First-principles data

| Compound | Symmetry | Case | Functional | Mean atomic volume [Å³/atom] |
|---|---|---|---|---|
| Sn9Si7 | P3m1 | at 4 GPa | r2SCAN meta-GGA | 26.4 |
| Al7P4Sb3 | R3m | - | MACE-MPA-0 (machine-learned potential) | 24.1 |
| Ni$_2$Nb | P6$_3$/mmc | - | r2SCAN meta-GGA | 12.7 |
| Ga$_5$Mn$_2$Hf | I4/mmm | FM state | r2SCAN meta-GGA | 15.3 |